{"compound": "a-InGaZnO4 (cooling rate 270 K/ps)", "system": "Zn atom (with a share of the trapped electrons; neighbours O at 1.98, 2.17 and 2.20 Å; nearest metal In at 2.58 Å; 1.57 Å from the defect) at an O vacancy holding one H (charge -1; as H on metal; the missing O was bonded to 1 In, 1 Ga and 1 Zn; nearest metals Zn at 1.6 Å, In at 2.0 Å, Ga at 2.5 Å, Zn at 3.1 Å and Zn at 3.5 Å)", "method": "r²SCAN", "remark": "such values missed their lab check; a learned potential made the glass; it may ionize in a larger cell; metals trap two of the electrons, and in HSE06 such forms are almost never as stable as charge +1; includes a lasting rearrangement of the glass", "QCC C_Q for Zn-67 [MHz]": -25.5, "EFG asymmetry parameter η": 0.53}